We ran r²SCAN on Sc3As2S [Immm] and found that its shear modulus is 67 GPa and its Young's modulus is 162 GPa.

When NaTlO2 [R-3m] is calculated with r²SCAN, the shear modulus is 44 GPa and the Young's modulus is 113 GPa.

When Sb2TeBr [R-3m] is calculated with r2SCAN+rVV10, the shear modulus is 13 GPa and the Young's modulus is 33 GPa.

We ran r2SCAN+U on PrCrTeO6 [P-31c] and found that its shear modulus is 67 GPa and its Young's modulus is 176 GPa.

When Sc4Mg3Zn [P4/mmm] is calculated with PBEsol, the shear modulus is 27 GPa and the Young's modulus is 71 GPa.

When ScPtGa [Pnma] is calculated with r2SCAN+rVV10, the shear modulus is 41 GPa and the Young's modulus is 113 GPa.

We ran r2SCAN+U on Zn2V4O9 [C2/m] and found that its shear modulus is 41 GPa and its Young's modulus is 114 GPa.

When Zr3HgO [Pm-3m] is calculated with PBEsol, the shear modulus is 9 GPa and the Young's modulus is 27 GPa.

When LaMnGaO5 [Pbam] is calculated with r2SCAN+U, the shear modulus is 79 GPa and the Young's modulus is 206 GPa.

We ran r²SCAN on GaAlN2 [Pmc21] and found that its shear modulus is 122 GPa and its Young's modulus is 306 GPa.

We ran r²SCAN on YMoN3 [Pna21] and found that its shear modulus is 75 GPa and its Young's modulus is 195 GPa.

When Hf11Ga10 [I4/mmm] is calculated with r²SCAN, the shear modulus is 81 GPa and the Young's modulus is 202 GPa.

We ran r²SCAN on Au3Zn [Cmce] and found that its shear modulus is 35 GPa and its Young's modulus is 96 GPa.

When NaAgV2O4F4 [P2/c] is calculated with r²SCAN, the shear modulus is 24 GPa and the Young's modulus is 63 GPa.

We ran r2SCAN+rVV10 on LaOS [Cmce] and found that its shear modulus is 44 GPa and its Young's modulus is 115 GPa.

When LiBa2CuN2 [P42/mnm] is calculated with r2SCAN+rVV10, the shear modulus is 24 GPa and the Young's modulus is 64 GPa.